Simulation summary

1. amorphous SiO₂ with 4.1 OH per 100 Å² of surface, reaction O-H* + Mo(NtBu)2(NMe2)2 → O-Mo(NtBu)2(NMe2)* + HNMe2 (Mo(NtBu)2(NMe2)2 = bis(tert-butylimido)bis(dimethylamido)molybdenum) at a full inhibitor layer of bis(dimethylamino)dimethylsilane (bound by SiMe2(NMe2)2 + H* → SiC4H12N* + C2H7N; 2.1 per nm²), less one molecule per cell,, 1.45 nm² supercell: r2SCAN+rVV10 (remark: not checked against measurements; one patch of a glass that a learned potential made; the reference layer relaxed to a lower form; the slab has a lower form) reaction energy from the separated reactants to the adsorbed products -1.26 eV, reaction energy to the fully separated products, referenced to the separated reactants -0.75 eV
2. 3C-silicon carbide in F4̄3m, Co substitutional on Si, energetically preferred configuration in each charge state: hybrid DFT (HSE06) (remark: not checked against measurements) Ω_rel at q = 0 1.2 Å^3, min. slope of formation energy vs. (001) biaxial tensile strain across orientational variants of the defect, charge 0 -68 meV/%, upper bound over defect orientations of the formation energy change per unit tensile biaxial strain in the (001) plane, defect charge 0 67 meV/%, lowest slope of formation energy vs. tensile strain among defect orientations, uniaxial stress along [110], charge 0 -36 meV/%, dE_f/dε for uniaxial stress ∥ [110] (ε > 0 in tension, q = 0, max. over orientations) 35 meV/%
3. gas-phase reaction ZnClI → ZnCl + I: a collision-limit estimate on CCSD(T)//PBE0-D3(BJ) (remark: not checked against measurements) log10 of the upper limit to the high-pressure-limit rate constant (s⁻¹) at 200 °C -19.0, log10 of the upper limit to the high-pressure-limit rate constant (s⁻¹) at 300 °C -12.8, log10 of the upper limit to the high-pressure-limit rate constant (s⁻¹) at 400 °C -8.5
4. electron-impact fragmentation of SiF(OSiH₃) gas into the positive ion SiF⁺ and the negative ion SiH₃O⁻: ωB97M-V//ωB97X-D3(BJ) (remark: not checked against measurements) reaction threshold energy from thermochemistry at 0 K 9.71 eV
5. clean Si(001)-2×1, strained by +1.5% in its plane, neutral Sn atom on Si's site, 2.44 nm² cell: HSE06-D3(BJ)//r2SCAN+rVV10 (remark: r2SCAN+rVV10 missed its lab check) E_seg(9→1), top layer, negative = favourable -0.83 eV, segregation energy to the 2nd atomic layer from the 9th (negative = energetically favored) -0.25 eV, ΔE_seg (L9 → L3, trough site between dimer rows), <0 favourable -0.34 eV, E(layer 4, between dimer rows) − E(layer 9) -0.25 eV, segregation energy from layer 9 to layer 4 (beneath a dimer row), negative if favorable 0.18 eV, E_seg(9→6), negative = favourable -0.01 eV
6. oxygen vacancy with incorporated nitrogen near the interface between amorphous SiO₂ and the amorphous InGaZnO₄ beneath it, 1.2 Å deep in a-InGaZnO₄, measured from interface 2: HISS (remark: one site in one model; shallow levels aren't counted; includes a wider rearrangement of the stack; a charge that is stable in HSE06 wasn't tried in r2SCAN) stable charge state at the VBM of amorphous InGaZnO₄ 3 e, most stable charge state when E_F lies at the CBM of a-InGaZnO₄ -1 e
7. amorphous InZnO_x (In/Zn = 1/3), In atom (bonded to 6 O; 3.59 Å from the defect) at an O vacancy holding two H (charge +2; as one H on metal and a hydroxyl; the missing O was bonded to 1 In and 3 Zn; nearest metals Zn at 2.0 Å, Zn at 2.3 Å, Zn at 2.4 Å, In at 2.4 Å and Zn at 3.2 Å): DFT (r2SCAN) (remark: such values missed their lab check, which had only other elements; a learned potential made the glass; the sign means little, as η is near 1) quadrupole coupling constant C_Q of ¹¹⁵In -108 MHz, quadrupolar asymmetry parameter η_Q 0.95
8. O vacancy adjacent to the Si(001)/SiO₂ interface in model 2, interface 1, depth 1.4 Å into a-SiO₂, 2 silicon neighbors: HISS (remark: one site in one model; shallow levels aren't counted) most stable charge state over the full Si bandgap 0.00 e
9. ZnCl adsorbed on Ru(0001): optB88-vdW//rev-vdW-DF2 (remark: the same calculation in rev-vdW-DF2 missed its lab check; some starts fell apart, so it may be short-lived) ΔE_f (vs. Zn(s), HCl(g), H₂(g)) -1.71 eV
10. ZnF₂(110) carrying one additional ZnF₂ formula unit, reaction ZnCl* + F* → ZnFCl(g) at the added Zn atom (originally bonded to 5 F), 1.65 nm² surface cell: RPBE//r2SCAN+rVV10 (remark: not checked against measurements) desorption energy (E_des) of the etch product 0.43 eV
11. gaseous SnO(OH)⁺, singlet, rearranged, cation of: hydroxooxotin: ωB97X-D3(BJ) minimum Sn-O distance 1.988 Å
12. T-phase (P42/nmc) ZrO₂ (110) film with 6 layers of metal ions and vacuum on both sides, indexed with a = 3.6 Å, b = 3.6 Å, c = 5.2 Å, O adatoms in a peroxo configuration, 2 per 26 Å² cell on each face: r2SCAN+rVV10 (remark: not checked against measurements; rough) triplet–singlet energy difference (positive when the singlet is lower) 3.2 eV
13. gaseous YCl2(NCO), name: dichloro(isocyanato)yttrium: binary-encounter-Bethe (BEB) theory on Hartree-Fock orbitals with an ωB97M-V threshold (remark: not checked against measurements; Hartree-Fock's electronic state may differ from DFT's) total ionisation cross section σ_ion for 12 eV electrons 0.0919 Å², total ionisation cross section σ_ion for 15 eV electrons 1.62 Å², total ionisation cross section σ_ion for 20 eV electrons 4.74 Å², total ionisation cross section σ_ion for 30 eV electrons 9.08 Å², total ionisation cross section σ_ion for 50 eV electrons 12.8 Å², total ionisation cross section σ_ion for 70 eV electrons 13.7 Å²
14. amorphous InZnO_x (In/Zn = 1/2), In atom (bonded to 4 O and 1 H; to 5 O without the defect; 1.93 Å from the defect) at an O vacancy holding one H (charge +1; as H on metal; the missing O was bonded to 4 In; nearest metals In at 1.9 Å, In at 2.2 Å, In at 2.5 Å, Zn at 2.9 Å and In at 2.9 Å): HSE06 on r2SCAN geometries (remark: such values missed their lab check, which had only other elements; a learned potential made the glass) quadrupole coupling constant C_Q of ¹¹⁵In 294 MHz
15. reaction TeHI(g) + e⁻ → TeI(g) + H⁻(g): PBE0-D3(BJ)//ωB97X-D3(BJ) (remark: not checked against measurements) reaction threshold energy from thermochemistry at 0 K 1.85 eV
16. atomic O adsorbed on bare Ge(111), with adatoms and rest atoms (2×2), coverage 0.60 per nm²: ωB97M-V//r2SCAN+rVV10 (remark: the same calculation in r2SCAN+rVV10 missed its lab check) adsorption energy E_ads (negative = exothermic) -5.53 eV, E(adsorbate/surface) − E(surface) − ½E(O₂) -2.86 eV
17. a-InGaZnO₄ model prepared by cooling at 3 K/ps, Zn atom (bonded to 4 O at 1.88 to 2.11 Å), sample 3, generated by quenching, no defect introduced: DFT (r2SCAN) (remark: such values missed their lab check; a learned potential made the glass) ⁶⁷Zn quadrupole coupling constant (C_Q) 27.1 MHz, quadrupolar asymmetry parameter η_Q 0.64
18. a-In₂O₃, O atom (bonded to 4 In at 2.10 to 2.29 Å), sample 4, generated by quenching, no defect introduced: LAK on r2SCAN geometries (remark: such values missed their lab check; a learned potential made the glass) ¹⁷O C_Q 2.22 MHz
19. amorphous Ga-Zn oxide (Ga:Zn = 1:5), O atom (bonded to 1 Ga and 3 Zn; 3.81 Å from the defect) at interstitial H (charge -1; as a hydroxyl; nearest metals Zn at 2.3 Å, Zn at 2.4 Å, Ga at 2.5 Å, Zn at 2.5 Å and Zn at 2.6 Å): HSE06 on r2SCAN geometries (remark: such values missed their lab check; a learned potential made the glass; it may ionize in a larger cell; metals trap two of the electrons, and in HSE06 such forms are almost never as stable as charge +1; includes a lasting rearrangement of the glass) ¹⁷O C_Q -2.85 MHz
20. gas-phase reaction Cu(guan)2 → Cu(guan) + guan, guan: N,N'-diisopropyl-2-dimethylamidoguanidinato: r2SCAN-D4//PBE0-D3(BJ) (remark: not checked against measurements) ΔH_diss(298 K) of the bond 304.1 kJ mol⁻¹
21. EtSH adsorbed on hydroxylated monoclinic HfO2(-111), with 2.3 terminal OH and 2.3 bridging OH per nm², coverage 0.76 per nm², intact: r2SCAN+rVV10 (remark: not checked against measurements) adsorption energy E_ads (negative = exothermic) -1.12 eV
22. amorphous In-Ga-Zn oxide (In:Ga:Zn = 1:1:4), Zn atom (bonded to 4 O; 2.51 Å from the defect) at interstitial H (charge -1; as H on metal; nearest metals Zn at 1.7 Å, In at 1.9 Å, Zn at 2.5 Å, In at 2.9 Å and Zn at 3.2 Å): HSE06 on r2SCAN geometries (remark: such values missed their lab check; a learned potential made the glass; usually not the lowest form at this charge) ⁶⁷Zn quadrupole coupling constant (C_Q) -17.9 MHz
23. non-defect Ga-O bond near the interface of a-InGa₃Zn₂O₈ covered by a-HfO₂, 2.2 Å into the amorphous InGa3Zn2O8 from interface 1, total charge 0, reaction: Ga-O + H2 → Ga-H + H-O: RPBE (remark: one path at one site in one model; the bonds that change differ from those named; not checked against measurements) E_a,fwd 1.41 eV, backward barrier 1.33 eV, reaction energy (negative = exothermic) 0.08 eV
24. epitaxial Pt strained to the in-plane lattice of W(110): DFT-PBEsol (remark: the same calculation in r2SCAN+rVV10 missed its lab check on wetting) formation energy per atom of monolayer 1 relative to the unstrained bulk metal (negative = wetting) -1.03 eV, energy change per atom on transferring metal from its unstrained bulk to monolayer 2 0.05 eV, energy change per atom on transferring metal from its unstrained bulk to monolayer 3 0.20 eV, change in surface energy on adding the first monolayer, relative to the bulk metal -2.34 J m⁻², E_buried − E_overlayer per film atom, for the first monolayer under the top substrate layer 0.95 eV